Task: estimate the HISS result for an extra oxygen atom in an interstitial position near the boundary between SiO2 (amorphous) and MoS2 (monolayer) (located 7.8 Å inside the amorphous SiO2 layer from interface 2, coordinated by 1 O + 1 Si at charge 0 and by 2 Si at charge -2) (remark: one site in one model; a metastable level in HSE06; the same calculation in HSE06 missed its lab check).
Answer: Fermi level at the 0/-1 charge-state crossover, relative to the monolayer MoS2 VBM 1.53 eV and Fermi level at the -1/-2 charge-state crossover, relative to the monolayer MoS2 VBM 0.80 eV

Task: estimate the r2SCAN+rVV10 result for a near-interface V_O–N defect in an a-HfO2/ML MoS2 stack (distance from interface 1 into the amorphous HfO2: 1.1 Å) (remark: one site in one model; a metastable level in HSE06; the defect moves or rebonds away from this site; the same calculation in HSE06 missed its lab check).
Answer: Fermi level at the +3/+2 charge-state crossover, relative to the monolayer MoS2 VBM 0.17 eV

Q: What does HISS give for interstitial H near the interface of amorphous Al2O3 on monolayer MoS2 (5.7 Å into the amorphous Al2O3 from interface 2, bonded to 1 O at charge +1, bonded to 2 Al at charge -1) (remark: one site in one model; one charge is only metastable; its depth differs with its charge; the same calculation in HSE06 missed its lab check)?
A: The Fermi level at the +1/0 charge-state crossover, relative to the monolayer MoS2 VBM is 4.83 eV and the Fermi level at the +1/-1 charge-state crossover, relative to the monolayer MoS2 VBM is 2.64 eV.